We ran GGA-PBEsol on Cl substituting for O (site 1 of 3) in B-V2O5 [C2/c] (10% Cl) and found that its net spin moment of the cell is 1 μB and its largest spin moment on one atom is 0.361 μB.
We ran SevenNet-l3i5 (machine-learned potential) on LiBaBiICl5 [No. 1] and found that its shear modulus (Hill average) is 7.27 GPa, its Young's modulus (Hill average) is 19.48 GPa, its highest zone-centre vibration of the computed cell is 235.6 cm⁻¹, its energy of mixing from LiBaBiCl6 and LiBaBiI6 in the P312 structure is -0.501 meV/atom, its Poisson's ratio (Hill average) is 0.339 and its longitudinal speed of sound in a polycrystal is 2.838 km/s.
When the (101) surface of Fe8Sn [I4/mmm] (12.9 Å film) is calculated with GGA-PBEsol, the density of states within about 0.2 eV of the Fermi level is 1.050 states/eV per atom, the spin polarisation near the Fermi level is -20.12 % and the largest spin moment on one atom is 2.722 μB.
We ran MACE-MPA-0 (machine-learned potential) on Mg2Rh4AlSi [No. 123] and found that its energy of mixing from MgRh2Si and MgRh2Al in the Fm-3m structure is -14.11 meV/atom.